Calculated properties

In the lab, HgS (phase not stated) shows an ionisation energy of 5.9 eV (photoelectric threshold). When the (11-20) surface plane of wurtzite HgS (6.2 Å film) is calculated with PBE (remark: doubtful: the cells may differ in a second way, such as a distortion that only some of them made, so their differences needn't come from the stated change), the valence band maximum below the vacuum level is 5.70 eV. When IrCo3W2 [R-3m] is calculated with PBEsol, the formation enthalpy is -0.02 eV per atom. We ran r2SCAN on AgAuIn2N2I2 [C2] and found that its calculated VBM–CBM gap is 0.16 eV. We ran PBE on Ni2Pt2Si3Ge [I4mm] (remark: doubtful: it includes the strain energy of another functional's geometry) and found that its alloy formation enthalpy from the P4mm parent compounds PtNiSi2 and PtNiGe2 is 8.989 meV/atom. When TiZrCa2O6 [C2/m] is calculated with r2SCAN (remark: doubtful: the cell and its end members may not have kept one structure), the alloy formation enthalpy from the Imma parent compounds CaTiO3 and CaZrO3 is 12.33 meV/atom. We ran PBE on a F-for-C substitution (site 1 of 2) in Zr4HfC2N3 [Cm] (1 in 6) and found that its density of states within about 0.4 eV of the Fermi energy is 0.266 states/eV per atom. When the (100) surface plane of In3P2Sb [I-4m2] (4.3 Å film) is calculated with PET-OMat-S (machine-learned potential), the surface energy is 0.37 J m⁻². When zinc-blende SnC [F-43m] is calculated with PBEsol, the calculated maximum gap around the Fermi energy is 0.883 eV and the calculated gap between the highest occupied and lowest unoccupied levels is 0.883 eV. We ran PBE+D3(BJ) on a neutral Te vacancy (site 3 of 3) in Sb4SeTe5 [P-1] (30-atom cell, from the pure elements) and found that its energy of formation is 1.76 eV. When VScZr5Te2 [Amm2] is calculated with PET-MAD-S 1.6 (machine-learned potential), the volume per atom is 21.7 Å3/atom. When the (010) surface plane of emplectite BiCuS2 (7.8 Å film) is calculated with PBEsol, the surface energy is 0.38 J m⁻². We ran r2SCAN on a neutral S-on-Cu antisite in lautite (CuAsS) [Pnma] (24-atom cell) and found that its average outward relaxation of the first-neighbor shell around the defect is 0.195 Å and its max. displacement of host atoms is 0.489 Å. When a two-dimensional crystal of Hf3SSe5 [Cm] (2 layers) is calculated with rev-vdW-DF2, the conduction band minimum below the vacuum level is 5.16 eV. We ran PBE+D3(BJ) on a two-dimensional crystal of Ga2TeSe [Cm] (1 layer) and found that its formation enthalpy is -0.35 eV per atom. In experiments on Si3N4 (amorphous), the electron affinity is 2.1 eV. When the (0001) surface plane of β-Si3N4 (5.8 Å film) is calculated with LDA, the conduction band minimum below the vacuum level is 4.10 eV. When a (010) thin film of WTa (about 12 Å thick ({110} on the underlying cubic axes), with Mo for the outermost Ta) is calculated with PBE, the mean nearest-neighbor separation is 2.723 Å, the separation of the outermost nuclei along the surface normal is 9.057 Å and the distance from a substituted site to the nearest host atom in the film is 2.714 Å.